First-principles data

tungsten monocarbide in P-6m2, V_W–P complex / RPBE on rescaled r2SCAN geometries (remark: not checked against measurements; the small cell strains the interstitial, raising its energy) / log10 of the vacancies per host atom needed to trap half of the P (100 °C) -87.1 / log10 of the vacancies per host atom needed to trap half of the P (400 °C) -48.6 / log10 of the vacancies per host atom needed to trap half of the P (800 °C) -30.7
bilayer of MoSiGeN4 (N-Si-N-Mo-N-Ge-N from the bottom) on MoSi2N4 in AbBcBbA CaAbAaC stacking, atomic planes listed from the bottom, A/B/C for anions, layers strained to share one in-plane unit cell / rev-vdW-DF2 (remark: not checked against measurements) / energy relative to AbBcBbA BcCaCcB stacking 0.03 meV per unit cell / interlayer spacing between the facing atomic planes 2.991 Å / electrostatic potential step (vacuum above minus below) -722.9 mV / interlayer shear mode of rigid layers 17.2 cm-1 / interlayer breathing mode of rigid layers 31.1 cm-1
zinc-blende ZnSe in F-43m, Al on Zn's site next to Li on Zn's site, charge 0, atom: Al with 4 Se at 2.37 to 2.42 Å, part of the defect / r2SCAN ΔSCF (remark: such values missed their lab check, which had only other elements) / core-level Al 2p binding-energy shift (relative to Al on Zn's site at charge +1) -0.38 eV / initial-state part of the Al 2p shift (relative to Al on Zn's site at charge +1) -0.40 eV / final-state (screening) part of the Al 2p shift (relative to Al on Zn's site at charge +1) 0.02 eV
SiI2N(CH3)2* dissociation to SiIN(CH3)2* and I* on C54-phase TiSi2(131) with mixed Si/Ti termination (indexed with a < b < c) / RPBE//rev-vdW-DF2 (remark: not checked against measurements; an adsorbate has partly split; a bond is so stretched that an adsorbate may be little more than its pieces) / reaction energy (each species adsorbed separately) -1.39 eV
AlSb (space group F-43m) doped with Si to 1.1×10²¹ cm⁻³ (6.25% substitution of Sb), non-SOC calculation, ordered array of charge-neutral dopants, undoped r2SCAN+rVV10 cell parameters / TASK on r2SCAN geometries (remark: not checked against measurements) / Fermi level below the valence band edge 0.276 eV / Fermi level below the conduction band edge 2.298 eV
clean AlN(10-10), ordered monolayer of the carboxylic acid C5H10O2 (R-COOH → RCOO* + H*, R = butyl, H* on a surface anion), surface density 4.32 molecules per nm², 2 in each cell / r2SCAN+rVV10 on rev-vdW-DF2 geometries (remark: this kind of calculation missed its lab check; such changes were mostly too negative) / change in work function on coating (the step in the vacuum level, with no band bending) -0.80 eV
amorphous multicomponent oxide with In, Ga and Zn cations in a mole ratio of 1:1:2, Zn atom (bonded to 4 O at 1.88 to 2.07 Å), quenched structure 7, no defects / r2SCAN with semicore states (remark: such values missed their lab check; a learned potential made the glass) / quadrupole coupling C_Q of ⁶⁷Zn 22.1 MHz
the reaction Mo(C6H6)2(NH3)* → Mo(C6H6)2* + NH3* on Mo/N-terminated β-Mo2N(001) / r2SCAN+rVV10//rev-vdW-DF2 (remark: the same calculation in rev-vdW-DF2 missed its lab check; an adsorbate's ring lies on the surface, and has nearly left its metal; no saddle, as the path falls straight to the products; the top lies below the separated reactants or products) / energy of the proposed path's top above the adsorbed reactant 0.76 eV
C adatom on Al/Co-terminated CoAl(110) at an initial I coverage of 3.3 nm⁻², A = 0.91 nm² / r2SCAN+rVV10//rev-vdW-DF2 (remark: the same calculation in rev-vdW-DF2 missed its lab check on clean surfaces; the slab's lower magnetic state isn't used) / formation energy (against CH4(g) and H2(g)) 1.54 eV / change in adsorption energy from the clean surface (positive if weaker) 0.04 eV
amorphous In-Ga-Zn oxide (In:Ga:Zn = 2:1:2), O atom (bonded to 1 In and 2 Zn at 1.89 to 2.05 Å), defect-free, quenched sample 5 / LAK on r2SCAN geometries (remark: such values missed their lab check; a learned potential made the glass) / quadrupole coupling C_Q of ¹⁷O 5.56 MHz
Si(111), with one Br on each top Si atom, etch step F(g) → F (on the site's own Si), with none of the surface's bonds parted (the first reaction of F• near the Si-Si back bond of (*Si)3SiBr), 1.15 nm² cell / r2SCAN+rVV10 (remark: this method missed its lab check on barriers; a barrierless path may exist; another bond may react more easily; its electronic state is in doubt; semilocal DFT tends to lower or remove radicals' barriers; the etchant has already bound at the start; the saddle covers only part of the step; the saddle may be that of another motion) / reverse barrier 0.42 eV
anatase titania, complex formed by nitrogen substituting for oxygen and yttrium substituting for titanium, charge +1, spin 1/2, about Cs symmetry, nucleus: O with 1 N at 1.34 Å and 3 Ti at 2.03 to 2.66 Å, 1.34 Å from the atom with the most spin / HSE06 / principal ¹⁷O hyperfine value (smallest in size) 16.8 MHz / principal ¹⁷O hyperfine value (middle in size) 22.3 MHz / principal ¹⁷O hyperfine value (largest in size) -138 MHz / core-polarization part of the isotropic ¹⁷O hyperfine coupling 44.0 MHz
clean Co(0001) single-crystal surface, ordered monolayer of the alkyne C20H38 (R-C≡CH → RCC* + ½ H2, R = octadecyl), surface density 4.76 molecules per nm², 1 in each cell / rev-vdW-DF2 / number of gauche bonds in the tails 0 per cell / mean number of bonds to the surface 6 per molecule / mean bond length from the molecule's C to the surface's Co 2.00 Å
amorphous multicomponent oxide with In, Ga and Zn cations in a mole ratio of 1:3:6, mean spectrum of 8 random O atoms, defect-free quenched configuration #7, spectral broadening 1 eV, measured ZnO peak used as the energy calibration standard / LAK with a full core hole on r2SCAN geometries (remark: not checked against measurements; a learned potential made the glass) / peak cross-section of the O K-edge absorption (the only peak) 0.89 Mb
HfZrO4 in P21, Pt on Hf's site, an ordered alloy / DD-RSH-CAM (remark: the carriers may be the host's own; a charge may not be stable) / highest stable charge 2 e
adsorbed SiH3SiH2SiH2 on CoSi(100) (mixed Co/Si termination, CO precoverage 3.4 nm⁻²), A = 1.17 nm² / RPBE//rev-vdW-DF2 (remark: the same calculation in rev-vdW-DF2 missed its lab check on clean surfaces; an adsorbate has partly split) / formation energy (against SiH4(g) and H2(g)) -1.23 eV
a-In-Zn-O (cation ratio In:Zn = 1:2), O atom (neighbours In at 2.19 Å (which has 6 O), In at 2.19 Å (6 O), In at 2.26 Å (6 O), In at 2.39 Å (6 O); 2.49 Å from the defect) at interstitial H (charge -1; as H on metal; nearest metals Zn at 1.6 Å, In at 1.9 Å, Zn at 2.1 Å, Zn at 2.6 Å and Zn at 3.2 Å) / HSE06 ΔSCF on r2SCAN geometries (remark: not checked against measurements; a learned potential made the glass; usually not the lowest form at this charge; without the cell's charged background, about 0.2 eV higher per unit of positive charge) / core-level O 1s binding-energy shift (relative to its element's mean in the defect-free film) -0.84 eV
MoOCl3* dissociation to MoCl3* + O* on C2H5/Mo(110) with 3.6 C2H5 species/nm², A = 1.12 nm² / optB88-vdW//rev-vdW-DF2 (remark: the same calculation in rev-vdW-DF2 missed its lab check on clean surfaces' barriers; it may split as it lands; the layer rearranges into a higher form than its reference, and a lower one may exist; only an estimate, as no saddle converged) / activation barrier from the adsorbed reactant 0.32 eV
rhodium monosilicide in Pnma, interstitial carbon atom, a further low-energy position, C adjacent to 3 Si and 2 Rh, 1.43 Å off the closest undisplaced Rh site / r²SCAN (remark: rough, from a coarse k-mesh) / relaxation volume 9.6 Å³
C vacancy near the interface of an Al2O3 layer on 4H-SiC(0001), depth 5.9 Å in 4H-SiC from interface 2, C-face (000-1) 4H-SiC/Al2O3, 4-fold Si-coordinated site / TASK (remark: one site in one model; a metastable level in HSE06; the same calculation in HSE06 missed its lab check) / transition level above valence band of 4H-SiC (0/-1) 2.60 eV / transition level above valence band of 4H-SiC (-1/-2) 2.39 eV
a-In-Ga-O (cation ratio In:Ga = 1:2), O atom (bonded to 2 In and 1 Ga; 2.66 Å from the defect) at interstitial H (charge -1; as a hydroxyl; nearest metals Ga at 2.4 Å, Ga at 2.4 Å, Ga at 2.5 Å, In at 2.6 Å and Ga at 3.1 Å) / r²SCAN (remark: not checked against measurements; a learned potential made the glass; metals trap two of the electrons, and in HSE06 such forms are almost never as stable as charge +1; includes a lasting rearrangement of the glass; without the cell's charged background, about 0.2 eV higher per unit of positive charge; with the core hole its sign may differ) / initial-state O 1s binding-energy shift (relative to its element's mean in the defect-free film) -0.28 eV / initial-state O 1s binding-energy shift (relative to the same atom without the defect) 0.05 eV
β-Si3N4(0001) with 6.0 NH2 and 6.0 NH per nm², band of the bend of NH bonded to two Si (mixed with the antisymmetric Si-N stretch of NH bonded to two Si; the 2nd highest in wavenumber of 3 such; one mode per cell) at the reacting site after the step N-HfCl3* + NH3 → N-HfCl2(NH2)* + HCl (earlier: HfCl4 binds at N-H and loses Cl as HCl), 1.5 nm² cell / rev-vdW-DF2 (remark: not checked against measurements; the product may have lower forms) / infrared intensity (per cell, field normal to the surface) 2.8 km/mol
the gas-phase ligand exchange SiH(CH3)3 + SiCl(CH3)3 → SiHCl(CH3)2 + Si(CH3)4 / transition-state theory with Eckart tunneling on ωB97M-V//ωB97X-D3(BJ) (remark: not checked against measurements) / log10 of the reaction probability per collision (100 °C, high-pressure limit) -37.2 / log10 of the reaction probability per collision (200 °C, high-pressure limit) -30.6 / log10 of the reaction probability per collision (300 °C, high-pressure limit) -26.3 / log10 of the reaction probability per collision (400 °C, high-pressure limit) -23.3
MgZnO2 in space group Pmc2₁ doped to 1.3×10²¹ cm⁻³ with H on the O sublattice (3.12% of sites), ordered alloy, periodic array of neutral dopants, site beside 2 Mg and 2 Zn, at the undoped r2SCAN lattice, site symmetry m, no spin-orbit coupling / LAK on r2SCAN geometries (remark: the same calculation in HSE06 missed its lab check; another form is close in energy, and other methods may prefer it) / optical effective mass along a (undoped host with as many electrons in rigid bands) 0.496 m_e / optical effective mass along b (undoped host with as many electrons in rigid bands) 0.514 m_e / optical effective mass along c (undoped host with as many electrons in rigid bands) 0.505 m_e
the aqueous oxidation of the Si-H bond of SiH2(SiH3)-H (a cluster model of silicon) by peracetic acid, 3 further explicit waters, etchant at 1 mol/L, one-step oxidation / ωB97M-V/SMD//B3LYP-D4 (remark: this method missed its lab check) / gas-phase electronic part of the Gibbs energy barrier at 25 °C 119.4 kJ/mol / continuum solvation part of the Gibbs energy barrier at 25 °C -25.2 kJ/mol / zero-point part of the Gibbs energy barrier at 25 °C -0.7 kJ/mol / thermal enthalpy part of the Gibbs energy barrier at 25 °C -0.3 kJ/mol / entropic (-TΔS) part of the Gibbs energy barrier at 25 °C 48.7 kJ/mol
amorphous In2O3, O atom (bonded to 4 In; 3.26 Å from the defect) at an O vacancy (charge +2; the missing O was bonded to 3 In; nearest metals In at 2.3 Å, In at 2.3 Å, In at 2.6 Å, In at 3.0 Å and In at 3.5 Å) / LAK on r2SCAN geometries (remark: such values missed their lab check; a learned potential made the glass; includes a lasting rearrangement of the glass) / quadrupole coupling C_Q of ¹⁷O 2.68 MHz
monoclinic zirconium oxide, interstitial nickel atom, defects of charge +2, no scattering by free electrons or holes, mean over crystal directions / PBEsol (partly with r2SCAN force constants) + T-matrix and Boltzmann transport (remark: the same calculation in r2SCAN missed its lab check on dopants that give free carriers; the defect's scattering is probably a little low; the host's anharmonic force constants fit less well than usual) / threshold defect concentration (lowering the lattice thermal conductivity at 300 K by 10%) 7.8e+19 cm⁻³
a-In-Ga-O (cation ratio In:Ga = 1:1), In atom (bonded to 5 O at 2.04 to 2.29 Å), quenched structure 5, no defects / r2SCAN with semicore states (remark: such values missed their lab check, which had only other elements; a learned potential made the glass) / quadrupole coupling C_Q of ¹¹⁵In 217 MHz
quartz-type germanium oxide, complex formed by phosphorus substituting for germanium and a germanium-site vacancy, net charge -1 e / r²SCAN (remark: such values missed their lab check) / initial-state O 1s binding-energy shift from the perfect crystal (one atom 4.0 Å from the defect's centre) -0.15 eV / initial-state O 1s binding-energy shift from the perfect crystal (one atom 4.1 Å from the defect's centre) -0.56 eV / initial-state Ge 2p binding-energy shift from the perfect crystal (one atom 4.1 Å from the defect's centre) -0.59 eV / initial-state Ge 2p binding-energy shift from the perfect crystal (one atom 4.6 Å from the defect's centre) -0.16 eV / initial-state O 1s binding-energy shift from the perfect crystal (one atom 4.7 Å from the defect's centre) -0.96 eV / initial-state Ge 2p binding-energy shift from the perfect crystal (one atom 5.0 Å from the defect's centre) -0.14 eV
aqueous conversion of [VO(HPO4)(H2O)4] (distorted octahedral, doublet, ligand bound by 1 phosphoryl O, protonated at phosphoryl O) to [VO(HPO4)(H2O)2] (square pyramidal, doublet, ligand bound by 2 phosphoryl O, protonated at phosphoryl O), balanced by liquid water; ligand, in any protonation state: phosphate / PBE0-D3(BJ)/SMD//B3LYP-D4 with no outer waters (remark: not checked against measurements) / standard Gibbs energy change at 25 °C -10.2 kJ/mol
a-In-Zn-O (cation ratio In:Zn = 1:3), O atom (bonded to 4 Zn; 3.39 Å from the defect) at an O vacancy holding one H (charge -1; as H on metal; the missing O was bonded to 2 In and 2 Zn; nearest metals Zn at 2.1 Å, In at 2.2 Å, In at 2.3 Å, Zn at 2.8 Å and Zn at 3.0 Å) / r²SCAN (remark: not checked against measurements; a learned potential made the glass; it may ionize in a larger cell; metals trap two of the electrons, and in HSE06 such forms are almost never as stable as charge +1; without the cell's charged background, about 0.2 eV higher per unit of positive charge; with the core hole its sign may differ) / initial-state O 1s binding-energy shift (relative to its element's mean in the defect-free film) 0.23 eV / initial-state O 1s binding-energy shift (relative to the same atom without the defect) 0.15 eV
an extra W atom in fluorosilicate glass (SiOF) with 7% F, charge +1, mean over cells / r²SCAN (remark: the glass is a bond-switching model) / Bader charge of W (at the transition state of migration) 1.03 e / net spin moment (at the transition state of migration) 3 μB / distance from W to its nearest atom (at the transition state of migration) 2.10 Å / strain energy of the glass (at the transition state of migration) 2.47 eV